Simulation summary

Crystal	Symmetry	Theory	MLIP-predicted c-axis CTE at 300 K [ppm/°C]
CdHg₃Zr₅	No. 107	a learned potential, quasi-harmonic to first order, on a structure that the potential relaxed and DFT didn't	2.6
AlSiCN	P3m1	a learned potential, quasi-harmonic to first order, on a structure that the potential relaxed and DFT didn't	2.6
Rh₆MnLi₄P₆	No. 229	a learned potential, quasi-harmonic to first order, on a structure that the potential relaxed and DFT didn't	9.8
CoCuDySmO₆	No. 146	a learned potential, quasi-harmonic to first order, on a structure that the potential relaxed and DFT didn't	14.4
LuVC2	P63/mmc	a learned potential, quasi-harmonic to first order, on a structure that the potential relaxed and DFT didn't	5.7
KLaS₂ (potassium lanthanum sulfide)	No. 227	a learned potential, quasi-harmonic to first order, on a structure that the potential relaxed and DFT didn't	13.1
ZnIr₂Ge	No. 225	a learned potential, quasi-harmonic to first order, on a structure that the potential relaxed and DFT didn't	9.5
Ir3In3Pb4	Im-3m	a learned potential, quasi-harmonic to first order, on a structure that the potential relaxed and DFT didn't	11.2